We ran PBEsol on BeMg3SeTe3 [Cm] and found that its mean atomic volume is 28 Å^3/atom. We ran WC on NaTl2AlF6 [Fm-3m] and found that its mean atomic volume is 14 Å^3/atom. We ran LDA on Cd3ZnSTe3 [Amm2] and found that its mean atomic volume is 29 Å^3/atom. We ran PET-MAD-S 1.6+D3(BJ) (machine-learned potential) on BSiPN4 [R3] and found that its mean atomic volume is 12 Å^3/atom. When KRbMg3GeP4 [P2] is calculated with LDA, the mean atomic volume is 24 Å^3/atom. We ran LDA on Zn3In2O6 [R3m] (+3% biaxial strain in the (0001) plane) and found that its mean atomic volume is 13 Å^3/atom. We ran r2SCAN on WRu4Al3 [I4/mmm] (-0.75% uniaxial strain along [100]) and found that its mean atomic volume is 14 Å^3/atom. When Ba2SrNAs [P4/mmm] is calculated with HISS+SOC, the mean atomic volume is 30 Å^3/atom. We ran SOGGA on CsSnF2Br [Cm] and found that its mean atomic volume is 29 Å^3/atom. We ran PET-OMAD-S (machine-learned potential) on Cu2GaAlS4 [I-42m] and found that its mean atomic volume is 18 Å^3/atom. We ran r2SCAN on LaAgSb [P6_3/mmc] and found that its mean atomic volume is 27 Å^3/atom. We ran r²SCAN+D3(BJ) on AuS [C2/m] and found that its mean atomic volume is 22 Å^3/atom.